When RbOs2O6 (Fd-3m) is calculated with a calculation of the electrons' pair interaction (RPA screening on LDA's bands, with Morel-Anderson retardation), the renormalised Coulomb pseudopotential (phonon energy 25 meV) is 0.07.